Na8SnGeO6 (P1) / DFT-PBEsol / Ge–neighbour distance averaged over the 3 closest atoms: 1.850 Å
Ge₅C₇ (Cm, No. 8) / DFT (r2SCAN) / Ge–neighbour distance averaged over the 3 closest atoms: 2.117 Å